| formula | symmetry | system | functional | remark | result |
|---|---|---|---|---|---|
| Ba3ScBi2O9 | P-3m1 | neutral Bi vacancy, 30-atom cell | DFT (PBEsol) | - | electronic DOS in a window of about ±0.4 eV centered on the Fermi energy 0.702 states/eV per atom |
| Cd2InVAs4 | I-4 | Mo substituting for V, 1 in 4 | DFT (r2SCAN) | doubtful: it includes the strain energy of another functional's geometry | substitution energy 0.84 eV |
| monoclinic yttrium pentaphosphide | No. 11 | (0 0 1) surface, t$_{film}$ = 15.5 Å | DFT (PBEsol) | - | work function Φ 3.65 eV |
| stannite Cu$_{2}$ZnSiTe$_{4}$ | - | point defect In$_{Si}$, 1 of 4 replaced | DFT (r2SCAN) | - | substitution energy -0.79 eV |
| Y4AgIn | P4/mmm | (110) surface, 5.0 Å film | DFT (r2SCAN) | - | electronic DOS in a window of about ±0.2 eV centered on the Fermi energy 1.406 states/eV per atom |
| monoclinic CsVSe$_{2}$ | No. 15 | (0 0 1) surface, t$_{film}$ = 8.0 Å | DFT (LDA) | doubtful: it includes the strain energy of another functional's geometry | γ$_{surf}$ 0.64 J/m² |
| BeTe | F-43m | Pd substituting for Be, 1 in 27 | mBEEF | doubtful | net spin magnetisation per cell 1.999 μB |
| rhombohedral Mg$_{6}$In$_{8}$Ga | No. 148 | (0001) surface, t$_{film}$ = 12.2 Å | hybrid DFT (HSE06) | - | calculated E$_{g}$ 0.00 eV |